First-principles data

r2SCAN predicts that Be substituted at the Ti position in non-crystalline Ti$_{42}$C$_{17}$N$_{41}$ (average over sites) (remark: a learned potential made the glass) has a magnetic moment of Be of 0.0 μB and a distance from Be to its nearest atom of 1.69 Å.

r2SCAN predicts that an extra Be atom in amorphous Ta36Si14N50 (relaxed from the largest voids, mean over sites) (remark: a learned potential made the glass) has a magnetic moment of Be (at rest) of 0.0 μB and a distance from Be to its nearest atom (at rest) of 1.64 Å.